First-principles data

DFT-r2SCAN run on Cu(BF4)F (P4/n) finished: electron density-of-states effective mass = 9.9 mₑ, effective density of states for electrons at room temperature = 7.8e+20 cm^-3, energy separation to the next conduction band of the same spin = 0.00 eV, valence-band hole effective mass = 7.2 mₑ, effective hole mass for density of states calculations = 13 mₑ, effective valence band density of states (300 K) = 1.2e+21 cm^-3
r²SCAN+U+rVV10 run on Li2MnUCl8 (#10) finished: electron density-of-states effective mass = 11 mₑ, effective density of states for electrons at room temperature = 8.6e+20 cm^-3, energy separation to the next conduction band of the same spin = 0.04 eV, valence-band hole effective mass = 31 mₑ, effective hole mass for density of states calculations = 11 mₑ, effective valence band density of states (300 K) = 8.5e+20 cm^-3
DFT-r2SCAN run on BaAgZrF7 (#62) finished: electron density-of-states effective mass = 0.72 mₑ, effective density of states for electrons at room temperature = 1.5e+19 cm^-3, CB1–CB2 separation = 0.40 eV, valence-band hole effective mass = 37 mₑ, effective hole mass for density of states calculations = 21 mₑ, effective valence band density of states (300 K) = 2.4e+21 cm^-3
r²SCAN+rVV10 run on SrAgTeI (#166) finished: electron density-of-states effective mass = 0.32 mₑ, effective density of states for electrons at room temperature = 4.6e+18 cm^-3, CB1–CB2 separation = 0.07 eV, valence-band hole effective mass = 1.2 mₑ, effective hole mass for density of states calculations = 2.3 mₑ, effective valence band density of states (300 K) = 8.8e+19 cm^-3